- Ge2La3N3O4 (Immm, no. 71): PET-OMAD-S (machine-learned potential) (remark: without LO-TO splitting) highest zone-center phonon frequency 817 cm-1
- Ta4WTiC6 (C2/m), +2.4% biaxial strain in the (100) plane: PET-MAD-S 1.6 (machine-learned potential) volume 11 Å³/atom
- GeSe, freestanding sheet, ε_biax = +3% in plane: PBE hole mass (harmonic mean over directions) 0.374 m_e, energy relative to the unstrained cell 9.927 meV/atom, mean in-plane stress, positive in tension 1.278 N/m
- Br4Cr2FeInO4, freestanding sheet: HSE06 (remark: not the ground state) largest spin moment on one atom 3.993 μB